DFT-r2SCAN predicts that an YRh5 contact on CdTe(110) has an interfacial energy of -0.02 J/m^2.
DFT-r2SCAN predicts that Ti3SiC2 on GaN(000-1) has an interfacial energy of -1.78 J/m^2.